{"formula": "AgSbP2S6", "sg": "P-1", "xc": "r2SCAN+rVV10", "cell volume per atom [Å³ per atom]": 22.2}
{"formula": "Ca1 Cu1", "sg": "R3̄m, rhombohedral", "xc": "r2SCAN+rVV10", "cell volume per atom [Å³ per atom]": 26.2}